Calculated properties

[HSE06 ΔSCF on r2SCAN geometries] amorphous In-Ga-Zn oxide (In:Ga:Zn = 1:3:6), Ga atom (with a share of the trapped electrons; neighbours O at 1.89, 1.95 and 2.02 Å; nearest metal Zn at 2.52 Å; 1.55 Å from the defect) at an O vacancy (charge 0; the missing O was bonded to 1 Ga and 3 Zn; nearest metals Zn at 1.5 Å, Ga at 1.5 Å, Zn at 2.0 Å, Zn at 2.3 Å and Zn at 3.4 Å) (remark: not checked against measurements; a learned potential made the glass): core-level Ga 2p binding-energy shift (relative to its element's mean in the defect-free film) = -0.20 eV